Calculated properties

crystal & symmetry & case & theory & result \\
\hline
CaMn4Al8 & Immm & neutral Al vacancy (12-fold site), 26-atom cell & HSE06 hybrid DFT & density of electronic states g(E) within roughly 0.4 eV on either side of the Fermi level 0.376 states/eV per atom; degree of spin polarisation around E$_F$ -35.48 %; total spin moment m$_s$ of the cell 25.91 μ_B; max. atomic spin moment m$_s$ 3.630 μ_B \\
Ag$_3$Ga$_2$ & R-3 & - & GGA-PBEsol & cell volume per atom 17 Å3/atom \\